Computed values

formula, case, theory, remark, adsorbate–surface I–In bond length [Å], closest H···acceptor contact distance in hydrogen bonds received from O–H groups [Å], height above the topmost non-hydrogen atom of the adsorbate-free surface [Å]
amorphous InGaZnO4 with 6.9 OH per nm², "I atom (bonded to In of the surface; accepting 2 H bonds from O) of reacted SiH2I2 (split into SiH2 (on O), I (on Zn) and I (on In)), coverage 0.86 per nm²", r2SCAN+rVV10, "one small patch, and a learned potential made the glass; the surface is metastable, as it has a lower form; other products may be lower", 2.74, 2.87, 0.9